carbon-doped polar orthorhombic ZrO2 (space group Pca2_1), C on 3.12% of anion sites, compensating V_O on 3.12% of O sites, stress-free, Zr32C2O60 cell, single domain, axis 1 the long one and 3 along the polarization as counted from fluorite / HSE (remark: not checked against measurements) / elastic stiffness constant C11 342 GPa / elastic stiffness constant C22 406 GPa / elastic stiffness constant C33 406 GPa / elastic stiffness constant C23 136 GPa / elastic stiffness constant C13 104 GPa / elastic stiffness constant C12 133 GPa
wurtzite Zn0.67Mg0.33O with Ga on 8.33% of the cation sites and compensating vacancies on 4.17% of the cation sites, stress-free, one quasi-random Zn26Mg16Ga4O48 cell, single domain / r²SCAN (remark: not checked against measurements) / elastic stiffness constant C11 195 GPa / elastic stiffness constant C12 110 GPa / elastic stiffness constant C13 97 GPa / elastic stiffness constant C33 151 GPa / elastic stiffness constant C44 42 GPa
La-doped ferroelectric orthorhombic HfO2 (Pca2_1, 12.5% of cation sites) with charge-compensating vacancies on 3.12% of the O sites and the dopants successively filling adjacent cation planes perpendicular to the a axis, stress-free, Hf28La4O62 cell, single domain, axis 1 the long one and 3 along the polarization as counted from fluorite / r²SCAN (remark: not checked against measurements) / elastic stiffness constant C11 341 GPa / elastic stiffness constant C22 372 GPa / elastic stiffness constant C33 370 GPa / elastic stiffness constant C23 130 GPa / elastic stiffness constant C13 113 GPa / elastic stiffness constant C12 140 GPa
polar orthorhombic HfO2 (space group Pca2_1) with 12.5% of the cations replaced by Sc and 6.25% by W, stress-free, one quasi-random Hf26Sc4W2O64 cell, single domain, axis 1 the long one and 3 along the polarization as counted from fluorite / HSE (remark: not checked against measurements) / elastic stiffness constant C11 297 GPa / elastic stiffness constant C22 383 GPa / elastic stiffness constant C33 388 GPa / elastic stiffness constant C23 118 GPa / elastic stiffness constant C13 74 GPa / elastic stiffness constant C12 107 GPa
wurtzite polymorph of GaN with As substituting for 4.17 of every 100 anions, stress-free, Ga48N46As2 cell, single domain / r²SCAN (remark: not checked against measurements) / elastic stiffness constant C11 342 GPa / elastic stiffness constant C12 125 GPa / elastic stiffness constant C13 90 GPa / elastic stiffness constant C33 379 GPa / elastic stiffness constant C44 93 GPa
polar orthorhombic Hf0.5Zr0.5O2 (space group Pca2_1) with 3.12% of the cations replaced by Sc and 1.56% of the anions replaced by H, stress-free, one quasi-random Zr16Hf15ScO63H cell, single domain, axis 1 the long one and 3 along the polarization as counted from fluorite / HSE (remark: not checked against measurements) / elastic stiffness constant C11 366 GPa / elastic stiffness constant C22 407 GPa / elastic stiffness constant C33 403 GPa / elastic stiffness constant C23 131 GPa / elastic stiffness constant C13 104 GPa / elastic stiffness constant C12 139 GPa
In-substituted wurtzite ZnO (cation-site fraction 8.33%) with compensating cation vacancies (cation-site fraction 4.17%), stress-free, one quasi-random Zn42In4O48 cell, single domain / HSE (remark: not checked against measurements) / elastic stiffness constant C11 186 GPa / elastic stiffness constant C12 106 GPa / elastic stiffness constant C13 87 GPa / elastic stiffness constant C33 145 GPa / elastic stiffness constant C44 40 GPa